DFT results

Crystal  Symmetry  System  Method  Result
ordered Ba0.25Sr0.5Ca0.25Se  Cmmm  biaxially strained by +1.5% in the (010) plane, cell otherwise fixed  DFT (PBEsol)  lowest zone-center optical phonon frequency (negative if imaginary) 62.46 1/cm; mean high-frequency relative permittivity 5.509; zero-frequency electronic refractive index (directional average) 2.347
Ir2Zr2Ca  I4/mmm  -  PET-OMat-S (machine-learned potential)  lowest zone-center optical phonon frequency (negative if imaginary) 99.63 1/cm
Nb3TiMo4  P4/mmm  -  PET-OMat-S (machine-learned potential)  lowest zone-center optical phonon frequency (negative if imaginary) 43.80 1/cm
RuCaO4  I41/a  +1% (001) biaxial strain  DFT (PBEsol)  lowest zone-center optical phonon frequency (negative if imaginary) 56.60 1/cm
CsCl2  I4/mmm  -1.5% strain applied along the [100] axis  AM05  lowest zone-center optical phonon frequency (negative if imaginary) 18.91 1/cm; mean high-frequency relative permittivity 2.905; zero-frequency electronic refractive index (directional average) 1.704
CsAgAsCl6  C2  -0.5% uniaxial strain along [001]  DFT (PBEsol)  lowest zone-center optical phonon frequency (negative if imaginary) 24.97 1/cm
Pd3Zr2Mg  P4/mmm  -  DFT (PBEsol)  lowest zone-center optical phonon frequency (negative if imaginary) 66.76 1/cm
ordered CdGe0.5Si0.5As2  I-42m  -  DFT-LDA  lowest zone-center optical phonon frequency (negative if imaginary) 43.04 1/cm
Pb2P2Te5  P-3m1  -  rVV10  lowest zone-center optical phonon frequency (negative if imaginary) -67.66 1/cm
S  Cmcm  at 4 GPa  r2SCAN+D3(BJ)  lowest zone-center optical phonon frequency (negative if imaginary) 89.21 1/cm
ordered Mg0.2Cd0.4Hg0.4Te  R3m  -1% (0001) biaxial strain  PET-OMat-S+D3(BJ) (machine-learned potential)  lowest zone-center optical phonon frequency (negative if imaginary) 14.57 1/cm
Bi4Te3S3  Pmn21  +0.75% shear strain between [010] and [100]  r2SCAN+D3(BJ)  lowest zone-center optical phonon frequency (negative if imaginary) 13.01 1/cm
ordered Mg0.25Hg0.25Zn0.5S  P3m1  -  MACE-MPA-0+D3(BJ) (machine-learned potential)  lowest zone-center optical phonon frequency (negative if imaginary) 34.62 1/cm
SnCu2MgTeSe3  Cm  -  DFT (PBEsol)  lowest zone-center optical phonon frequency (negative if imaginary) 48.11 1/cm
ordered Cd0.8Zn0.2S0.2Te0.8  R3m  biaxially strained by -1.5% in the (11-20) plane, cell otherwise fixed  PET-MAD-S 1.6 (machine-learned potential)  lowest zone-center optical phonon frequency (negative if imaginary) 18.64 1/cm
Ti3Co2Ir3  P-62m  -3.6% uniaxial strain along [0001], other dimensions held  DFT (PBEsol)  lowest zone-center optical phonon frequency (negative if imaginary) 90.64 1/cm